DFT results

## La2Ag3Ga (Cm, no. 8)
r²SCAN results
average of the 10 shortest interatomic distances from the Ga site: 3.108 Å